Calculated properties

| crystal | case | theory | remark | result |
|---|---|---|---|---|
| Si0.5Ge0.5(100)-(2×1), with one Cl on each dimer atom | etch step (*Ge)(*Si)(*SiCl)GeCl + HCl(g) → (*Ge)(*SiCl)GeCl2 + *SiH (HCl breaking the Ge-Si back bond), at the Ge that starts bonded to Cl at 2.16, Si at 2.41, Si at 2.47 and Ge at 2.44 Å, whose 2.41 Å bond breaks, 1.22 nm² cell | r²SCAN+rVV10 | one random arrangement of the alloy; other bonds change too; the product probably lies well above its usual form | bond length d_Ge–Cl in the product for the bond formed in the reaction 2.18 Å; bond length d_Si–H in the product for the bond formed in the reaction 1.51 Å |
| silicon (100)-(2×1) with a single chlorine on each dimer atom | etch step (*Ge)SiCl3 + Cl2(g) → *GeCl + SiCl4(g) (Cl2 breaking the last Si-Ge back bond; once the site has reacted with 2 Cl2; Ge in place of two of the site's Si neighbours), 1.18 nm² slab cell | r²SCAN+rVV10 | includes the strain of a crowded layer | bond distance of the new Ge–Cl bond in the final state 2.20 Å |
| germanium (100)-(2×1) with a single chlorine on each dimer atom | etch step (*Ge)2(*GeCl)GeCl + Cl2(g) → (*Ge)2GeCl2 + *GeCl2 (Cl2 breaking the Ge-Ge dimer bond), 1.28 nm² slab cell | r²SCAN+rVV10 | - | length of the new Ge-Cl bond in the product (shorter of two) 2.22 Å; length of the new Ge-Cl bond in the product (longer of two) 2.22 Å |